Calculated properties

formula, space group, system, method, net magnetic moment μ [μ_B/atom]
CoPt4Ni, P4/mmm, "(101) surface, 10.5 Å film", HSE06, 0.77
Cr4AuGeC2, P-6m2, "(11-20) surface, 4.3 Å film", PBEsol, 0.26
Sn2VNb4, R-3m, -, HSE06, 0.18
GdF3, Pnma, "(010) surface, 10.4 Å film", N12, 1.75